Calculated properties

an adlayer of C2H5 on Al/Co-terminated CoAl(110), 0.91 nm² cell by optB88-vdW//rev-vdW-DF2 (remark: not checked against measurements) => integral formation energy per adsorbate at 1.1 nm⁻², CH4(g)/H2(g) references 1.01 eV, integral formation energy per adsorbate at 2.2 nm⁻², CH4(g)/H2(g) references 1.00 eV, integral formation energy per adsorbate at 3.3 nm⁻², CH4(g)/H2(g) references 1.03 eV, integral formation energy per adsorbate at 4.4 nm⁻², CH4(g)/H2(g) references 1.03 eV, integral formation energy per adsorbate at 5.5 nm⁻², CH4(g)/H2(g) references 1.15 eV, integral formation energy per adsorbate at 6.6 nm⁻², CH4(g)/H2(g) references 1.23 eV
hexagonal Pd2Si(0001) [P-62m], outer planes as cut: Pd3Si/Pd3Si2/Pd3Si/Pd3Si2 at depths of 0.0/1.7/3.5/5.2 Å by rev-vdW-DF2 (remark: not checked against measurements) => surface formation energy (at mid-range chemical potentials) 1.82 J m⁻², surface formation energy (Si-poor limit) 1.75 J m⁻², surface formation energy (Si-rich limit) 1.89 J m⁻²
monoclinic ZrO2 of space group P21/c doped with Sc at a 12.5% cation-site fraction and F at a 6.25% anion-site fraction, fully relaxed, single Zr28Sc4O60F4 SQS by HSE06 on r2SCAN+rVV10 geometries (remark: not checked against measurements) => calculated bandgap (counting any defect levels) 5.37 eV
cubic Mo [Im-3m], 1/2⟨111⟩ dislocation with its line perpendicular to the Burgers vector, 1/2⟨111⟩(110) slip system, dislocation line along ⟨112⟩, dipole array with a core–core distance of 24 Å by r2SCAN on PBEsol geometries (remark: not checked against measurements) => total dislocation energy per unit length, core plus elastic 1.681 eV/Å
amorphous In-Ga-Zn oxide (In:Ga:Zn = 2:1:2), In atom (bonded to 5 O; to 6 O without the defect; 2.60 Å from the defect) at an O vacancy holding two H (charge +2; as one H on metal and a hydroxyl; the missing O was bonded to 2 In, 1 Ga and 1 Zn; nearest metals Zn at 1.9 Å, In at 2.2 Å, Ga at 2.4 Å, In at 2.6 Å and Zn at 3.2 Å) by LAK on r2SCAN geometries (remark: such values missed their lab check, which had only other elements; a learned potential made the glass) => ¹¹⁵In quadrupole coupling C_Q (eQV_zz/h) -179 MHz
SH- and H-passivated Ge(100)-2×1 (one of each per dimer, SH lining one side of the row and H the other), surface S atom (bonded to H and Ge; 0.1 Å below the surface's top heavy atom; one of 4 alike) by r2SCAN on r2SCAN+rVV10 geometries => Q_Bader of S (ground state) -0.35 e, net Bader charge of the core-ionized sulfur atom, core-hole charge included -0.25 e, highest minus lowest initial-state S 2p3/2 core-level shift (CLS) among like atoms 0.38 eV
disordered RuO2 layer on Ru(0001), with 3.8 OH per nm² (a model of ruthenium's native oxide), reaction Ru(tmm)(CO)3 → Ru(tmm)(CO)2* + CO (Ru(tmm)(CO)3 = tricarbonyl(trimethylenemethane)ruthenium) at a full inhibitor layer of acetic acid (bound by AcOH + OH* → C2H3O2* + H2O; 3.8 per nm²), less one molecule per cell,, 1.57 nm² periodic slab model by r2SCAN+rVV10 (remark: not checked against measurements; from a constrained structure, not a true saddle; one patch of a glass that a learned potential made; the reference layer relaxed to a lower form; the true top may be higher) => E_TS relative to the separated reactants 0.49 eV, activation barrier relative to the adsorbed state 1.31 eV, ΔE_TS = E_TS(with inhibitor) − E_TS(without inhibitor), best site on each surface 0.16 eV
TiO2/SnO2 superlattice (rutile phase, (001) stacking), 1 and 3 cation planes in turn, stress-free, space group Cmmm, the ideal rutile cell's axes a ≤ b by LDA (remark: the same calculation in PBEsol on the r2SCAN+rVV10 structure missed its lab check) => ε_∞ along a 4.91, clamped-ion permittivity along the b axis 4.91, c-axis electronic dielectric constant 5.52
bixbyite Y2O3, interstitial Ti, best-case growth conditions for incorporation, μ_Ti = 0 eV with the elemental standard state as zero by r2SCAN with HSE06 band edges (remark: a lower state may be missing; an unsure finite-size correction; not checked against measurements) => E_f(q = +4, E_F = E_VBM) -10.70 eV, E_f(q = +3, E_F = E_VBM) -8.13 eV, midgap formation energy 0.35 eV
clean germanium (001) surface with a 2×1 reconstruction, reaction AsH3(g) → AsH2* + H* (dissociative adsorption; AsH2 goes to the Ga atom and H to the Ge atom) at the two atoms of one dimer (bare Ge and bare Ga), 2.56 nm² simulation cell by rev-vdW-DF2//r2SCAN+rVV10 (remark: r2SCAN+rVV10 missed its lab check on barriers; a higher saddle may lie on the way; the adsorbed state is at another site) => E_a from the adsorbed state 0.70 eV
tetragonal CoGa3 [P42/mnm], DFT-r2SCAN optimised crystal structure by LAK + Boltzmann transport with a constant mean free path (remark: not checked against measurements) => transverse orbital magnetoresistance ratio averaged over three axes for field times mean free path of 100 T nm 2.4 %, transverse orbital magnetoresistance ratio averaged over three axes for field times mean free path of 1000 T nm 73 %, longitudinal orbital magnetoresistance Δρ/ρ at Bℓ = 100 T nm, averaged over three axes 1.8 %, longitudinal orbital magnetoresistance Δρ/ρ at Bℓ = 1000 T nm, averaged over three axes 40 %
an isolated pair of neutral S atoms, lowest electronic state found, head-on collision, by centre-of-mass energy by scalar-relativistic LDA (remark: not checked against measurements) => minimum approach distance at an energy of 1 eV 1.448 Å, minimum approach distance at an energy of 3 eV 1.407 Å, minimum approach distance at an energy of 10 eV 1.308 Å, minimum approach distance at an energy of 30 eV 1.153 Å, minimum approach distance at an energy of 100 eV 0.912 Å, minimum approach distance at an energy of 300 eV 0.648 Å
the gas-phase dissociative electron attachment e⁻ + GaHF → GaH⁻ + F by PBE0-D3(BJ)//ωB97X-D3(BJ) (remark: not checked against measurements) => thermodynamic threshold (T = 0 K) 3.80 eV
freestanding (10-10)-oriented film of wurtzite AlN (P63mc, 6 cation layers thick), 2 by 1 cell, each surface having taken up 3 HF for every 31 Å² by r2SCAN+rVV10 (remark: not checked against measurements) => average Bader charge per cation in cation layer 1 from each surface, both sides averaged 2.43 e, average Bader charge per cation in cation layer 2 from each surface, both sides averaged 2.42 e, average Bader charge per cation in cation layer 3 from each surface, both sides averaged 2.42 e
elementary step AlH(CH3)Cl* + * → AlHCl* + CH3* on Al-terminated Al3Ti(110) by rev-vdW-DF2 (remark: this method missed its lab check; the saddle is mainly another motion than the bond's breaking) => E_TS − E_IS, with the adsorbed reactant as initial state 0.56 eV, transition-state energy relative to the gas-phase reactant -1.22 eV
alpha-Al2O3, Pt on the Al site, in the q = +1 charge state by HSE06 => shortest Pt–O distance around Pt (×6) 1.98 Å, Pt–O bond-stretching force constant (6 nearest O neighbours) 16.6 eV/Å²